crystalline Ti3Ir gate electrode on amorphous ZrO2, interfacial oxygen 2 nm⁻² / DFT (r2SCAN) (remark: a learned potential made the glass) / metal work function after separation from the dielectric: 4.132 eV / unrelaxed work of separation: 4.935 J/m²
crystalline RuZn gate electrode on amorphous HfO2 / DFT (r2SCAN) (remark: a learned potential made the glass) / metal work function after separation from the dielectric: 4.719 eV / unrelaxed work of separation: 1.018 J/m²
Hf3Cr gate electrode on amorphous Al2O3 / DFT (r2SCAN) (remark: a learned potential made the glass) / metal work function after separation from the dielectric: 3.455 eV / unrelaxed work of separation: 3.896 J/m²
Pt gate electrode on amorphous ZrO2 / DFT (r2SCAN) (remark: a learned potential made the glass) / metal work function after separation from the dielectric: 5.358 eV / unrelaxed work of separation: 1.408 J/m²